First-principles data

We ran rev-vdW-DF2//PBE0-D3(BJ) on the gas-phase reaction CH2CCHCHCHCCH → CH2CCHCCCCH + H2 (remark: not checked against measurements) and found that its ΔH_298K of reaction is 163.3 kJ mol⁻¹.